We ran r²SCAN on TaAg2 (Cmcm, orthorhombic) and found that its cell volume per atom is 17.2 Å³/atom.
When Ag2AlGaSSe3 (P1, triclinic) is calculated with LDA, the formation energy is -0.56 eV atom⁻¹.
We ran r²SCAN on Li2Zn2AsP (Cm, monoclinic) (+2.4% axial strain in the [100] direction) and found that its maximum distance from Zn to its first-shell neighbors is 3.103 Å and its average lateral strain is -0.393 %.
When ZnNbCu4 (F-43m) (on the lattice of MgNbCu4) is calculated with HSE06 (remark: without LO-TO splitting), the maximum zone-center phonon frequency (no LO-TO splitting) is 323 cm^-1.
We ran evGW0@r2SCAN on IrSF (P3m1, trigonal) (under an applied pressure of 2 GPa) and found that its calculated minimum vertical band gap is 3.171 eV.
We ran mBJ on SnC2N2O2 (P-1, triclinic) and found that its reciprocal of the direction-averaged inverse hole effective mass is 1.296 m_e.
We ran MVS on B2 NiAl (shear strain of +4.5% between the [001] and [110] directions) and found that its density of electronic states g(E) within roughly 0.2 eV on either side of the Fermi level is 0.406 states/eV per atom and its mean Fermi speed is 7.115 10⁵ m/s.
We ran GAM on chalcopyrite CdGeAs2 (I-42d) (+3% uniaxial strain along [110], other dimensions held) and found that its E_strain is 5.429 meV/atom and its uniaxial stress σ (positive in tension) is 2.212 GPa.